When MoIr<sub>2</sub>Si<sub>2</sub> in P-3m1, trigonal is calculated with WC, the electronic density of states near the Fermi level (within about 0.2 eV) is 0.799 states/eV per atom.
When HfAu in P4/nmm, tetragonal is calculated with MS-B86bl, the electronic density of states near the Fermi level (within about 0.2 eV) is 0.487 states/eV per atom and the average Fermi velocity is 5.082 10⁵ m/s.
We ran MS-B86bl on B2 CoAl (shear strain of +4.5% between the [001] and [110] directions) and found that its electronic density of states near the Fermi level (within about 0.2 eV) is 0.412 states/eV per atom, its average Fermi velocity is 2.894 10⁵ m/s, its strain energy is 11.46 meV/atom and its shear stress τ is 7.148 GPa.
When CaNi2Cd in R-3m is calculated with r²SCAN+rVV10, the electronic density of states near the Fermi level (within about 0.2 eV) is 0.510 states/eV per atom and the average Fermi velocity is 5.199 10⁵ m/s.
We ran PBEsol on Ti<sub>8</sub>In in I4/mmm, tetragonal and found that its electronic density of states near the Fermi level (within about 0.2 eV) is 1.223 states/eV per atom, its polycrystalline shear modulus in the Voigt-Reuss-Hill approximation is 48.78 GPa, its Hill Young's modulus E<sub>H</sub> is 128.2 GPa, its second-order elastic constant C<sub>11</sub> is 191.6 GPa, its second-order elastic constant C<sub>12</sub> is 60.28 GPa and its second-order elastic constant C<sub>13</sub> is 100.1 GPa.
When InTe in Fm-3m, cubic (uniaxial strain ε = -3% along [111]) is calculated with HISS, the electronic density of states near the Fermi level (within about 0.2 eV) is 0.428 states/eV per atom, the average Fermi velocity is 10.31 10⁵ m/s, the strain energy is 3.329 meV/atom and the σ (uniaxial, tension positive) is -0.832 GPa.
When HfSe in F-43m, cubic is calculated with SCAN, the electronic density of states near the Fermi level (within about 0.2 eV) is 1.359 states/eV per atom and the average Fermi velocity is 2.994 10⁵ m/s.
We ran r²SCAN+D3(BJ) on ordered Hf<sub>0.5</sub>Ti<sub>0.5</sub>Se<sub>2</sub> in P2/m, monoclinic (biaxial ε<sub>∥</sub> = -1%, (100) plane) and found that its electronic density of states near the Fermi level (within about 0.2 eV) is 0.108 states/eV per atom, its strain energy is 2.238 meV/atom and its mean in-plane stress σ<sub>∥</sub> (positive = tensile) is -1.463 GPa.
We ran vdW-DF-C09 on VZrCN in P4/nmm, tetragonal and found that its electronic density of states near the Fermi level (within about 0.2 eV) is 0.466 states/eV per atom.
When Ti4WRu3 in P4/mmm is calculated with mBEEF, the electronic density of states near the Fermi level (within about 0.2 eV) is 0.518 states/eV per atom.
We ran TPSS on NbPt in P4/mmm and found that its electronic density of states near the Fermi level (within about 0.2 eV) is 0.597 states/eV per atom and its average Fermi velocity is 6.160 10⁵ m/s.
When Cu<sub>3</sub>AsS<sub>4</sub> in P-43m, cubic (uniaxial strain ε = -2% along [110]) is calculated with r2SCAN, the electronic density of states near the Fermi level (within about 0.2 eV) is 0.270 states/eV per atom, the strain energy is 2.039 meV/atom and the σ (uniaxial, tension positive) is -1.830 GPa.